Calculated properties

SiBr₂Cl₂_ads → SiBr₂Cl_ads + Cl_ads on silicon-terminated TiSi₂(111) with the C54 structure was studied in optB88-vdW//rev-vdW-DF2 (remark: not checked against measurements), where its ΔE of reaction with adsorbates at infinite separation equals -0.75 eV. the reaction cyclo[CCH2CH2CHCHCHCH2CH]* → cyclo[CCCH2CH2CHCHCHCH2]* + H* on Rh(211) was studied in RPBE//rev-vdW-DF2 (remark: not checked against measurements), where its ΔE of reaction with adsorbates at infinite separation equals -0.33 eV. Within r2SCAN+rVV10, the reaction MoOF3* + H2 → MoHOF2* + HF on amorphous Si3N4 with 4.3 NH2 and 4.3 NH per nm², carrying the product of N-H* + MoOF4 → N-MoOF3* + HF (1.16 nm² cell) (remark: not checked against measurements; its edge-sharing tetrahedra may be unusually reactive; one patch of a glass that a learned potential made; the slab has a lower form) is found to have an adsorbed-product state energy with respect to the isolated reactants of 0.71 eV, a net reaction energy with reactants and products at infinite separation of 1.26 eV and a desorption energy E_des of the gas-phase product of 0.55 eV. The etch step (*O)2(*SiH)SiH + H(g) → (*O)(*SiH)SiH• + *OH (H• breaking the Si-O back bond, from the O side; O inserted in two of its back bonds) on Si(100)-(2×1):H with one H per dimer atom (1.18 nm² surface cell) was studied in HSE06-D3(BJ)//r2SCAN+rVV10 (remark: not checked against measurements), where its relative energy of the product (separated reactants = 0) equals -0.09 eV. Within RPBE//r2SCAN+rVV10, the ligand transfer F* + Si(CH3)3(NMe2) → NMe2* + SiF(CH3)3, which hands NMe2 to a top Zn atom (originally bonded to 4 F and 1 O) on fluorinated hexagonal wurtzite (P6_3mc) ZnO(101̄0) with 11.9 F/nm² (1.34 nm² surface cell) (remark: not checked against measurements; its electronic state is in doubt; the path was followed in a higher electronic state; the surface is metastable, as it has a lower form) is found to have a reaction energy from the separated reactants to the adsorbed products, before desorption of 0.69 eV. Within rev-vdW-DF2, Al(N(CH₃)₂)2F → Al(N(CH₃)₂)F + N(CH₃)₂ (all species adsorbed, RuAl(100), Al termination) (remark: this method puts whole depositions too far uphill) is found to have a ΔE of reaction with adsorbates at infinite separation of 1.06 eV. The reaction Si-H* + SiMe3(NMe2) → Si-SiMe3* + HNMe2 (SiMe3(NMe2) = (dimethylamino)trimethylsilane) on α-cristobalite SiO₂(101) surface with 4.9 Si-H groups per nm² (1.63 nm² supercell) was studied in r2SCAN+rVV10 (remark: not checked against measurements), where its adsorbed-product state energy with respect to the isolated reactants equals 0.34 eV, its net reaction energy with reactants and products at infinite separation equals 0.52 eV and its desorption energy E_des of the gas-phase product equals 0.18 eV. Within r2SCAN+rVV10//rev-vdW-DF2, the reaction SiC* → C* + Si* on Si-terminated NbSi2(10-12) (remark: not checked against measurements) is found to have a ΔE of reaction with adsorbates at infinite separation of 1.00 eV. Within r2SCAN+rVV10//rev-vdW-DF2, the reaction cyclo[C(CCH)CCHCHCH]* → cyclo[C(C)CCHCHCH]* + CH* on Ni/Si-terminated NiSi(111) (remark: not checked against measurements; the surface itself rearranges) is found to have a ΔE of reaction with adsorbates at infinite separation of 0.11 eV. The etch step (*NH)2(*O)Si(OH) + HF(g) → (*NH)2(*O)SiF + H2O(g) (HF replacing OH) on amorphous Si₂N₂O with NH₂, OH and NH surface densities of 1.7, 3.4 and 3.4 nm⁻², respectively (Si center, neighbors before reaction O (1.62 Å), O (1.66 Å), N (1.70 Å) and N (1.73 Å), scission of the 1.62 Å bond, 1.18 nm² cell) was studied in RPBE//r2SCAN+rVV10 (remark: not checked against measurements; its edge-sharing tetrahedra may be unusually reactive; one patch of a glass that a learned potential made; one site of one small amorphous model; the surface is metastable, as it has a lower form), where its reaction energy ΔE_r (free reactants → free products) equals -0.38 eV, its reaction energy from separated reactants to adsorbed products equals -0.49 eV and its desorption energy E_des of the volatile product equals 0.11 eV. Ir(211): SiHOC(CF₃)(CHC(CF₃)(O))* -> SiOC(CF₃)(CHC(CF₃)(O))* + H* was studied in RPBE//rev-vdW-DF2 (remark: not checked against measurements), where its ΔE of reaction with adsorbates at infinite separation equals -1.21 eV. the reaction PH* → H* + P* on Si-terminated Mo3Si(110) was studied in optB88-vdW//rev-vdW-DF2 (remark: not checked against measurements), where its ΔE of reaction with adsorbates at infinite separation equals 0.00 eV.